DFT results

tetragonal Ru2Al3 in #139 (off-stoichiometric, +0.2 at.% Al) was studied in RPBE + dilute-defect thermodynamics (remark: the same calculation in r2SCAN missed its lab check on diffusion in compounds; a lower path may exist; uses lower magnetic states in which it wasn't relaxed), where its basal-plane apparent activation energy for diffusion by the Ru interstitial mechanism at 300 °C, formation plus migration equals 7.07 eV.
Within hybrid DFT (HSE06), the B–Au complex (B_Si–Au_Si) in diamond cubic silicon (charge +1, spin 1/2, about C3v symmetry, nucleus: Si with 1 B at 2.06 Å and 3 Si at 2.38 to 2.39 Å, 2.06 Å from the atom with the most spin, mean of 3 alike) (remark: sensitive to the k-mesh; rough, as it's sensitive to the k-mesh; the isotropic part lacks core polarization) is found to have a ²⁹Si Fermi contact term of 15.1 MHz and a b(²⁹Si) (A∥ = a + 2b) of -0.95 MHz.
Within r2SCAN+rVV10, a C atom (bonded to 3 H and C) of intact adsorbed Pt(MeCp)Me3 on clean amorphous InGaZnO4 surface (adsorbate coverage of 0.86 per nm²) (remark: one small patch, and a learned potential made the glass) is found to have a shortest C–H bond of 1.09 Å, a max. C-H bond distance of 1.10 Å, a C-C bond distance of 1.49 Å and a height h above the top non-H atom of the adsorbate-free slab of 1.0 Å.
Within r2SCAN on r2SCAN+rVV10 geometries, the reaction Si-Si + NH3 → Si-NH2 + H-Si of one molecule with one Si-Si bond in hydrogenated a-Si containing 10 atomic percent hydrogen (represented by H12Si108) (lowest value found among bonds of this type) (remark: barely checked against measurements; a learned potential made the glass; some cells of the glass have a lower form; probably about 0.2 eV too low, to judge by coupled cluster on molecules; the energy may include a settling of the glass) is found to have an energy of the transition state with respect to the separated reactants (free molecule and glass) of 0.48 eV.
Within rev-vdW-DF2//r2SCAN+rVV10, the reaction MoCp2H2 → MoH2(C5H5)* + C5H5* (MoCp2H2 = bis(cyclopentadienyl)dihydridomolybdenum) at a full inhibitor layer of butanethiol (bound by BuSH → C4H9S* + ½ H2; 5.6 per nm²), less one molecule per cell, on clean (100) surface of TiN (slab cell with a surface area of 1.78 nm²) (remark: not checked against measurements; from a constrained structure, not a true saddle; the inhibitors move aside, over an unknown barrier; the reference layer relaxed to a lower form) is found to have an energy of the transition state with respect to the separated reactants of 3.28 eV, a transition-state energy relative to the adsorbed state of 3.74 eV and a transition-state energy difference between the inhibited and uninhibited surfaces (inhibited − uninhibited, each at its best site) of 4.96 eV.
the gas-phase reaction ScEt3 → ScEt2 + Et was studied in a collision-limit estimate on CCSD(T)//PBE0-D3(BJ) (remark: not checked against measurements), where its common logarithm of an upper bound on the high-pressure-limit rate constant in s⁻¹ at 200 °C equals -13.6, its common logarithm of an upper bound on the high-pressure-limit rate constant in s⁻¹ at 300 °C equals -7.8 and its common logarithm of an upper bound on the high-pressure-limit rate constant in s⁻¹ at 400 °C equals -3.8.
Within optB88-vdW//rev-vdW-DF2, CH3NCHC* → CH2NCHC* + H* on Co/Si-terminated CoSi(100) (remark: the same calculation in rev-vdW-DF2 missed its lab check) is found to have a transition-state energy relative to the adsorbed reactant of 1.45 eV.
Within r2SCAN+rVV10, the antipolar Pbca phase of Hf0.5Zr0.5O2 with 6.25% Ce substitution on the cation sublattice (epitaxially strained to the (111) plane of the polar phase at -1% biaxial strain, in its own lowest-energy orientation, single Hf15Zr15Ce2O64 SQS) is found to have a crystal volume per cation-sublattice site of 33.43 Å^3 and an in-plane film stress, averaged over the two in-plane directions (tensile > 0) of -3.5 GPa.